{"formula": "hexagonal TiNbCN", "sg": "No. 187", "case": "v_N^0 defect (next to 5 Ti), 36-atom cell, chemical potentials of the pure elements", "xc": "r2SCAN meta-GGA", "E_form [eV]": 3.49}
{"formula": "hexagonal HfIr3B4", "sg": "No. 176", "case": "Ir_Hf^0 defect, 32-atom cell, chemical potentials of the pure elements", "xc": "SevenNet-l3i5 (machine-learned potential)", "E_form [eV]": 4.66}
{"formula": "orthorhombic SnSi5C6", "sg": "No. 25", "case": "Si_C^0 defect (site 1 of 4), 48-atom cell, chemical potentials of the pure elements", "xc": "DFT (PBEsol)", "E_form [eV]": 3.39}
{"formula": "orthorhombic TaNiSi", "sg": "No. 62", "case": "Si_Ni^0 defect, 24-atom cell, chemical potentials of the pure elements", "xc": "HSE06 hybrid DFT", "remark": "doubtful: it includes the strain energy of another functional's geometry", "E_form [eV]": 1.01}
{"formula": "trigonal ZrSnPt2S8", "sg": "No. 164", "case": "v_S^0 defect (site 4 of 4), 36-atom cell, chemical potentials of the pure elements", "xc": "r²SCAN+rVV10", "remark": "doubtful: it includes the strain energy of another functional's geometry", "E_form [eV]": 2.28}
{"formula": "rhombohedral Hf2Ti2CN3", "sg": "No. 160", "case": "N_i^0 defect, 32-atom cell, chemical potentials of the pure elements", "xc": "DFT (PBEsol)", "E_form [eV]": 2.71}
{"formula": "trigonal Ba2H3I", "sg": "No. 164", "case": "v_I^0 defect, 24-atom cell, chemical potentials of the pure elements", "xc": "optB88-vdW", "remark": "doubtful", "E_form [eV]": 5.41}
{"formula": "Cs4RbCuSb2", "sg": "R-3m", "case": "neutral Sb vacancy, 32-atom cell, from the pure elements", "xc": "DFT (PBEsol)", "E_form [eV]": 3.12}
{"formula": "tetragonal Sr2MgAu4Ge3", "sg": "No. 115", "case": "O_i^0 defect, 30-atom cell, chemical potentials of the pure elements", "xc": "DFT-LDA", "remark": "doubtful: it includes the strain energy of another functional's geometry", "E_form [eV]": -3.41}
{"formula": "tetragonal SrRuSi3", "sg": "No. 107", "case": "Si_Ru^0 defect, 25-atom cell, chemical potentials of the pure elements", "xc": "r2SCAN meta-GGA", "E_form [eV]": 1.11}
{"formula": "hexagonal Y6AlTe2", "sg": "No. 189", "case": "Te_Y^0 defect (11-fold site), 27-atom cell, chemical potentials of the pure elements", "xc": "r²SCAN+SOC", "remark": "doubtful: it includes the strain energy of another functional's geometry", "E_form [eV]": -1.56}
{"formula": "KNa2ScI6", "sg": "R3", "case": "neutral I vacancy (site 1 of 2), 30-atom cell, from the pure elements", "xc": "DFT (PBEsol)", "E_form [eV]": 2.74}